Simulation summary

## HfMoN2 [No. 156]
r²SCAN+SOC results
N(E) within ~0.4 eV of EF: 0.500 states/eV per atom

## L11 PtCu [R-3m], Ag substituting for Pt, 12.5% Ag
r²SCAN results
N(E) within ~0.4 eV of EF: 0.421 states/eV per atom

## TiGeSi [No. 13]
r²SCAN results
N(E) within ~0.4 eV of EF: 0.330 states/eV per atom

## WMoN2 [No. 156], Ta-on-Mo substitution (site 1 of 2), with 25% tantalum
r²SCAN results
N(E) within ~0.4 eV of EF: 0.316 states/eV per atom

## TaWS2Se2 [P-6m2], P substituting for Se, 1 in 8
r²SCAN+rVV10 results
remark: doubtful: the cells may differ in a second way, such as a distortion that only some of them made, so their differences needn't come from the stated change
N(E) within ~0.4 eV of EF: 0.421 states/eV per atom

## Hf3W3Sb2 [R32], Ge substituting for Sb, 12.5% Ge
GGA-PBEsol results
N(E) within ~0.4 eV of EF: 0.572 states/eV per atom

## LaCrGe3 [P63/mmc], Mn substituting for Cr, 25% Mn
GGA-PBEsol results
N(E) within ~0.4 eV of EF: 0.460 states/eV per atom
DOS spin polarization near EF: -8.35 %
total magnetic moment per cell: 4.701 μB
largest single-site spin moment (m_max): 1.436 μB

## Mn2Co21B6 [No. 225], Pd-on-Co substitution (12-fold site), substituted fraction x = 1/21
GGA-PBEsol results
N(E) within ~0.4 eV of EF: 1.133 states/eV per atom
DOS spin polarization near EF: -20.40 %
total magnetic moment per cell: 24.17 μB
largest single-site spin moment (m_max): 2.515 μB

## MgNiH3 [No. 221]
SCAN results
N(E) within ~0.4 eV of EF: 0.119 states/eV per atom

## Zr2AlAsTe2 [No. 115]
PBE+D3(BJ) results
N(E) within ~0.4 eV of EF: 0.263 states/eV per atom
arithmetic mean of the Voigt and Reuss shear moduli: 61.62 GPa
Young's modulus (Voigt–Reuss–Hill average): 152.1 GPa
C11: 165.0 GPa
C12: 68.63 GPa
C13: 72.99 GPa

## γ-TiAl [P4/mmm]
optB88-vdW results
N(E) within ~0.4 eV of EF: 0.849 states/eV per atom

## ZrNb2CN2 [No. 12]
WC results
N(E) within ~0.4 eV of EF: 0.372 states/eV per atom